First-principles data

[LDA] Ga₅PAs₂Sb₂(112̄0) (R3m), 4.1 Å thin film: electron affinity (EA) = 3.9 eV
[HSE06] CdHgTe₂, (112̄0) slab, t_film ≈ 9 Å, surface ∥ parent {110}_cubic, outermost Te → Se: ionisation energy = 5.8 eV